| Compound | Symmetry | Theory | Volume per atom [Å³/atom] |
|---|---|---|---|
| Mn4Fe | I4/m | DFT (PBEsol) | 10.6 |
| Ru3Co2Ni | P3m1 | DFT (PBEsol) | 12.1 |